DFT results

We ran r2SCAN meta-GGA on Sc5Ni2Bi (space group #140) and found that its shear modulus μ is 16 GPa and its elastic modulus (E) is 44 GPa.
When TiAlSi (space group Cmcm) is calculated with r2SCAN meta-GGA, the shear modulus μ is 99 GPa and the elastic modulus (E) is 236 GPa.